Simulation summary

crystal & symmetry & system & method & distance from Na to O (the 3 nearest O) [Å] & stretching force constant between Na and O (the 3 nearest O) [eV/Å²] & distance from Na to Zn (the 3 nearest Zn) [Å] & stretching force constant between Na and Zn (the 3 nearest Zn) [eV/Å²] & distance from Na to O (the 4th to 6th nearest O) [Å] & stretching force constant between Na and O (the 4th to 6th nearest O) [eV/Å²] \\
\hline
wurtzite zinc oxide & P6$_3$mc, #186 & Na interstitial defect, q = +1 & HSE06 & 2.15 & 4.1 & 2.35 & 5.1 & 2.37 & 0.7 \\